Q: What does r2SCAN meta-GGA give for Sc2SeS2 (Immm)?
A: The volume is 23 Å³/atom.

Task: estimate the rev-vdW-DF2 result for Nb3Te2 (I4/mmm, No. 139).
Answer: volume 22 Å³/atom

Task: estimate the HSEsol result for Hg3BeSe4 (I-42m, No. 121).
Answer: volume 25 Å³/atom

Q: What does r2SCAN+rVV10 give for SrRh2Sn2 (P4/nmm, No. 129)?
A: The volume is 22 Å³/atom.